{"formula": "Si dangling bond (backed by three N) with added Cl near the interface of SiO2 on Si3N4", "case": "a-Si3N4 side of interface 1, d = 6.8 Å", "xc": "HISS", "remark": "one site in one model; a nearby site is lower; a lower state of another sort isn't counted; the site was built around H, so may be tight; a lower structure may be missing; not checked against measurements", "E_b(Cl) at constant q = 0 (vs. free Cl atom, E_b > 0 means bound) [eV]": 3.67}
{"formula": "Si dangling bond (backed by two Si and one O) with added Cl near the interface of HfO2/SiO2 on Si(001)", "case": "0.6 Å deep in Si, interface 1, top SiO2/Si(001) interface", "xc": "DFT (r2SCAN)", "remark": "one site in one model; the site was built around H, so may be tight; a lower structure may be missing; not checked against measurements", "E_b(Cl) at constant q = 0 (vs. free Cl atom, E_b > 0 means bound) [eV]": 3.98, "binding energy relative to an isolated Cl atom with the Fermi level at the Si valence band maximum (positive = bound) [eV]": 3.87, "binding energy referenced to a single Cl atom in vacuum (Fermi level midway between the Si VBM and CBM, positive for exothermic binding) [eV]": 3.98, "binding energy relative to an isolated Cl atom with the Fermi level at the Si conduction band minimum (positive = bound) [eV]": 3.98}
{"formula": "V_O with added Cl near the a-HfO2/a-In3GaZn2O8 interface", "case": "a-In3GaZn2O8 side of interface 1, d = 0.5 Å", "xc": "hybrid DFT (HSE06)", "remark": "one site in one model; not checked against measurements", "E_b(Cl) at constant q = +1 (vs. free Cl atom, E_b > 0 means bound) [eV]": 3.71, "E_b(Cl) at E_F = E_C of a-In3GaZn2O8 (vs. free Cl atom, E_b > 0 means bound) [eV]": 2.60}
{"formula": "V_O with added Cl near the a-HfO2/a-InGaZn4O7 interface", "case": "a-HfO2 side of interface 1, d = 0.2 Å", "xc": "hybrid DFT (HSE06)", "remark": "one site in one model; the defect moves or rebonds away from this site; a lower structure may be missing; not checked against measurements", "chlorine binding energy (positive when bound, relative to the free atom) for E_F at the top of the valence band of amorphous InGaZn4O7 [eV]": -1.15, "energy gain on capture of a free Cl atom (positive if bound), Fermi level at the centre of the a-InGaZn4O7 gap [eV]": 0.09, "E_b(Cl) at E_F = E_C of a-InGaZn4O7 (vs. free Cl atom, E_b > 0 means bound) [eV]": 1.33}